DFT results

wurtsalt ZnZrN$_{2}$ in P3m1, C$_\text{N}$ center, crystallographic site 1c: x/a = 2/3, y/b = 1/3, z/c = 0.19 / r2SCAN with HSE06 band edges (remark: further charges may be stable) / transition level above valence band (0/-1): 0.70 eV / transition level below conduction band (0/-1): 2.51 eV
Cu$_{4}$Zr$_{7}$S$_{16}$ in R3m, Cu$_\text{Zr}$ center, 9b site (0.17, 0.83, 0.89) / r2SCAN with HSE06 band edges (remark: further charges may be stable) / transition level above valence band (-1/-2): 0.84 eV / transition level below conduction band (-1/-2): 0.25 eV
3C-SiC in F-43m, Mo on Si's site / r2SCAN with HSE06 band edges / transition level above valence band (+2/+1): 0.89 eV / transition level below conduction band (+2/+1): 1.34 eV / transition level above valence band (+1/0): 1.45 eV / transition level below conduction band (+1/0): 0.78 eV
BaPt$_{2}$P$_{3}$ in P2$_{1}$/c, S$_\text{P}$ center, atomic position 4e: 0.07, 0.12, 0.57 / HSE06 / transition level above valence band (+1/0): 0.46 eV / transition level below conduction band (+1/0): 0.01 eV
Li$_{2}$CaGeO$_{4}$ in I-42m, Nd$_\text{Ca}$ center / HSE06 (remark: 4f levels left out) / transition level above valence band (+1/-1): 5.29 eV / transition level below conduction band (+1/-1): 0.88 eV
Mg$_{3}$MoN$_{4}$ in Pmn2$_{1}$, N$_\text{i}$ center / DD-RSH-CAM (remark: further charges may be stable) / transition level above valence band (0/-1): 3.59 eV / transition level below conduction band (0/-1): 1.52 eV / transition level above valence band (-1/-3): 4.89 eV / transition level below conduction band (-1/-3): 0.22 eV
layered monoclinic GeSe$_{2}$, N$_\text{Se}$ center, atomic position 4e: 0.43, 0.17, 0.4 / r2SCAN+rVV10 with HSE06 band edges / transition level above valence band (0/-1): 0.81 eV / transition level below conduction band (0/-1): 1.63 eV
orthorhombic ZnSiN2 in Pna21, Al on Zn's site / HSE06 / transition level above valence band (+1/0): 4.78 eV / transition level below conduction band (+1/0): 0.05 eV
La2Zr2O7 in C2/m, Nb on Zr's site / HSE06 / transition level above valence band (+1/0): 4.49 eV / transition level below conduction band (+1/0): 1.14 eV / transition level above valence band (0/-1): 5.24 eV / transition level below conduction band (0/-1): 0.40 eV
HfS$_{2}$ in R-3m, F$_\text{S}$ center / DD-RSH-CAM / transition level above valence band (+1/0): 2.01 eV / transition level below conduction band (+1/0): 0.02 eV
HfI$_{4}$ in C2/c, Hf$_\text{i}$ center / HSE06 / transition level above valence band (+1/0): 2.11 eV / transition level below conduction band (+1/0): 0.75 eV / transition level above valence band (0/-1): 2.54 eV / transition level below conduction band (0/-1): 0.32 eV
α-quartz SiO$_{2}$ in P3$_{2}$21, (C$_\text{O}$–Li$_\text{i}$) defect complex / r2SCAN (remark: C_O–Li_i(+1) is lower with its parts further apart) / transition level above valence band (+1/0): 2.35 eV
CaSnO3 in R-3, O vacancy / r2SCAN with HSE06 band edges (remark: further charges may be stable) / transition level above valence band (+2/+1): 2.62 eV / transition level below conduction band (+2/+1): 2.18 eV / transition level above valence band (+1/0): 2.88 eV / transition level below conduction band (+1/0): 1.91 eV
Sr$_{2}$CuO$_{2}$Br in R-3m, Li$_\text{Sr}$ center / DD-RSH-CAM / transition level above valence band (0/-1): 2.88 eV / transition level below conduction band (0/-1): 2.64 eV
Ag$_{2}$GaAlTe$_{4}$ in I-4, Ag$_\text{Ga}$ center / HSE06 / transition level above valence band (-1/-2): 0.71 eV / transition level below conduction band (-1/-2): 0.93 eV
NaErS2 in R-3m, Fe on Er's site / HSE06 (remark: 4f levels left out) / transition level above valence band (+1/0): 0.06 eV / transition level below conduction band (+1/0): 3.19 eV / transition level above valence band (0/-1): 1.40 eV / transition level below conduction band (0/-1): 1.85 eV
InGa$_{2}$N$_{3}$ in Cmc2$_{1}$, Mg$_\text{In}$ center / DD-RSH-CAM / transition level above valence band (0/-1): 0.09 eV / transition level below conduction band (0/-1): 2.34 eV
Ca5Si2N6 in C2/m, N on Si's site, site 4i at 0.35 0 0.93 / r2SCAN with HSE06 band edges (remark: further charges may be stable) / transition level above valence band (+1/-1): 1.61 eV / transition level below conduction band (+1/-1): 2.11 eV / transition level above valence band (-1/-3): 2.48 eV / transition level below conduction band (-1/-3): 1.24 eV
Ga$_{4}$TiO$_{8}$ in C2/m, Si$_\text{Ga}$ center, 4i Wyckoff site with reduced coordinates (0.46, 0, 0.29) / r2SCAN with HSE06 band edges (remark: further charges may be stable) / transition level above valence band (+1/0): 3.48 eV / transition level below conduction band (+1/0): 0.78 eV
CsRb$_{2}$CdH$_{5}$ in I4/mcm, Ba$_\text{Cs}$ center / r2SCAN with HSE06 band edges / transition level above valence band (+1/0): 3.44 eV / transition level below conduction band (+1/0): 0.34 eV
PdGeSeS$_{2}$ in C2/m, Gd$_\text{Pd}$ center / r2SCAN+rVV10 with HSE06 band edges (remark: 4f levels left out) / transition level above valence band (+1/0): 1.64 eV / transition level below conduction band (+1/0): 0.40 eV / transition level above valence band (0/-1): 1.91 eV / transition level below conduction band (0/-1): 0.14 eV
Na$_{3}$Cd$_{2}$AsO$_{6}$ in C2/m, Si$_\text{As}$ center / HSE06 / transition level above valence band (0/-1): 0.99 eV / transition level below conduction band (0/-1): 1.98 eV
orthorhombic BiSbSe3 in Pnma, Bi vacancy / HSE06 (remark: further charges may be stable) / transition level above valence band (+1/-3): 0.78 eV / transition level below conduction band (+1/-3): 0.56 eV
Na$_{4}$PbO$_{4}$ in P-1, Pb$_\text{Na}$ center, 2i Wyckoff site with reduced coordinates (0.24, 0.98, 0.57) / HSE06 (remark: further charges may be stable) / transition level above valence band (+3/+2): 0.88 eV / transition level below conduction band (+3/+2): 1.94 eV / transition level above valence band (+2/+1): 0.93 eV / transition level below conduction band (+2/+1): 1.88 eV / transition level above valence band (+1/0): 2.71 eV / transition level below conduction band (+1/0): 0.11 eV
stannite-type CuZn$_{2}$InS$_{4}$, Al$_\text{Zn}$ center / r2SCAN with HSE06 band edges / transition level above valence band (+1/0): 2.02 eV / transition level below conduction band (+1/0): 0.03 eV
RuMo2Se4 in P-1, interstitial H / r2SCAN with HSE06 band edges / transition level above valence band (+1/0): 0.82 eV / transition level below conduction band (+1/0): 0.10 eV
m-HfO$_{2}$, (Si$_\text{Hf}$–O$_\text{i}$) defect complex / HSE06 / transition level above valence band (+2/+1): 0.55 eV / transition level below conduction band (+2/+1): 5.14 eV / transition level above valence band (+1/0): 1.14 eV / transition level below conduction band (+1/0): 4.54 eV / transition level above valence band (0/-2): 2.48 eV / transition level below conduction band (0/-2): 3.20 eV
CaInF$_{5}$ in C2/c, Ca$_\text{In}$ center / DD-RSH-CAM (remark: further charges may be stable) / transition level above valence band (+1/0): 2.05 eV / transition level below conduction band (+1/0): 9.66 eV / transition level above valence band (0/-1): 4.68 eV / transition level below conduction band (0/-1): 7.03 eV
corundum (Al$_{2}$O$_{3}$), (Ca$_\text{Al}$–Ca$_\text{Al}$) defect complex / r2SCAN / transition level above valence band (0/-1): 0.45 eV / transition level above valence band (-1/-2): 1.23 eV
m-ZrO$_{2}$, Al$_\text{Zr}$ center / DD-RSH-CAM / transition level above valence band (+1/-1): 2.03 eV / transition level below conduction band (+1/-1): 4.24 eV
BaSi2-type BaGe$_{2}$, N$_\text{Ge}$ center, Wyckoff site 4c, atomic coordinates 0.2, 0.25, 0.46 / DD-RSH-CAM (remark: further charges may be stable) / transition level above valence band (+1/-1): 0.88 eV / transition level below conduction band (+1/-1): 0.10 eV
CaGeO$_{3}$ wollastonite in P-1, Ge$_\text{i}$ center / r2SCAN with HSE06 band edges (remark: further charges may be stable) / transition level above valence band (+4/+2): 1.44 eV / transition level below conduction band (+4/+2): 3.98 eV / transition level above valence band (+2/0): 3.84 eV / transition level below conduction band (+2/0): 1.58 eV